First-principles data

Rh2Mg4Sr (P4_2/mnm, No. 136) by r2SCAN meta-GGA => wavelength (dip in reflectance) 410 nm, reflectance (dip in reflectance) 56 %
Zr3SbSe8 (R-3m, No. 166) by r2SCAN+rVV10 => wavelength (dip in reflectance) 400 nm, reflectance (dip in reflectance) 24 %
AuBa2Si (Cmcm, No. 63) by r2SCAN meta-GGA => wavelength (dip in reflectance) 600 nm, reflectance (dip in reflectance) 34 %
L12 Pt3Er by r2SCAN meta-GGA => wavelength (dip in reflectance) 740 nm, reflectance (dip in reflectance) 44 %
Hf4AsTe5 (C2/m, No. 12) by r2SCAN+rVV10 => wavelength (dip in reflectance) 390 nm, reflectance (dip in reflectance) 29 %
GaRh2LaP (P4/nmm, No. 129) by r2SCAN meta-GGA => wavelength (dip in reflectance) 550 nm, reflectance (dip in reflectance) 41 %
TaNi3Se4 (P-43m) by r2SCAN meta-GGA => wavelength (dip in reflectance) 660 nm, reflectance (dip in reflectance) 18 %
AuLa6S5 (C2/m, No. 12) by r2SCAN+rVV10 => wavelength (dip in reflectance) 480 nm, reflectance (dip in reflectance) 14 %
ZnCu2CaSi (Imm2, No. 44) by r2SCAN meta-GGA => wavelength (dip in reflectance) 620 nm, reflectance (dip in reflectance) 57 %
Ga6PdRhBa2 (R-3m, No. 166) by r2SCAN meta-GGA => wavelength (dip in reflectance) 670 nm, reflectance (dip in reflectance) 52 %
Ga3AgSr (I4mm, No. 107) by r2SCAN meta-GGA => wavelength (dip in reflectance) 460 nm, reflectance (dip in reflectance) 51 %
Sn2Ni2TiSc (R3m, No. 160) by r2SCAN meta-GGA => wavelength (dip in reflectance) 580 nm, reflectance (dip in reflectance) 46 %
GaAg4Y5 (P4/mmm, No. 123) by r2SCAN meta-GGA => wavelength (dip in reflectance) 390 nm, reflectance (dip in reflectance) 35 %
Ni2CaAs2 (I4/mmm, No. 139) by r2SCAN meta-GGA => wavelength (dip in reflectance) 420 nm, reflectance (dip in reflectance) 29 %
BiSr3Te4 (I4/mmm, No. 139) by r2SCAN+rVV10 => wavelength (dip in reflectance) 600 nm, reflectance (dip in reflectance) 10 %
YCa4S5 (I4/mmm, No. 139) by r2SCAN meta-GGA => wavelength (dip in reflectance) 670 nm, reflectance (dip in reflectance) 3 %
Ga2Cu (Fm-3m, No. 225) by r2SCAN meta-GGA => wavelength (dip in reflectance) 620 nm, reflectance (dip in reflectance) 50 %
AlZnCu2Pt2Ti2 (P-4m2, No. 115) by r2SCAN meta-GGA => wavelength (dip in reflectance) 420 nm, reflectance (dip in reflectance) 38 %
Ga2AgHf (P4/mmm, No. 123) by r2SCAN meta-GGA => wavelength (dip in reflectance) 740 nm, reflectance (dip in reflectance) 50 %
AlNiTb (P-62m, No. 189) by r2SCAN meta-GGA => wavelength (dip in reflectance) 740 nm, reflectance (dip in reflectance) 51 %
NbHf2C3 (P-3m1, No. 164) by r2SCAN meta-GGA => wavelength (dip in reflectance) 660 nm, reflectance (dip in reflectance) 31 %
Y5Ge2Bi2 (Cmce) by r2SCAN+rVV10 => wavelength (dip in reflectance) 430 nm, reflectance (dip in reflectance) 37 %
InZnPt2 (I4/mmm, No. 139) by r2SCAN meta-GGA => wavelength (dip in reflectance) 540 nm, reflectance (dip in reflectance) 41 %
RuNiZrSc (F-43m, No. 216) by r2SCAN meta-GGA => wavelength (dip in reflectance) 480 nm, reflectance (dip in reflectance) 41 %
AuCu3Sr2Ge4 (P-4m2, No. 115) by r2SCAN meta-GGA => wavelength (dip in reflectance) 450 nm, reflectance (dip in reflectance) 27 %
Au2Pd3Zr (Cmmm, No. 65) by r2SCAN meta-GGA => wavelength (dip in reflectance) 480 nm, reflectance (dip in reflectance) 52 %
RhFeTi2 (P4/mmm, No. 123) by r2SCAN meta-GGA => wavelength (dip in reflectance) 460 nm, reflectance (dip in reflectance) 48 %
Y2AuZn (P4/mmm) by r2SCAN meta-GGA => wavelength (dip in reflectance) 410 nm, reflectance (dip in reflectance) 41 %
Ru3YSi7 (R-3c, No. 167) by r2SCAN meta-GGA => wavelength (dip in reflectance) 730 nm, reflectance (dip in reflectance) 36 %
Sn6Fe6Mg (P6/mmm, No. 191) by r2SCAN meta-GGA => wavelength (dip in reflectance) 420 nm, reflectance (dip in reflectance) 50 %
Al6Ni2Y3 (Im-3m, No. 229) by r2SCAN meta-GGA => wavelength (dip in reflectance) 550 nm, reflectance (dip in reflectance) 50 %
IrCo5 (Cmmm, No. 65) by r2SCAN meta-GGA => wavelength (dip in reflectance) 460 nm, reflectance (dip in reflectance) 58 %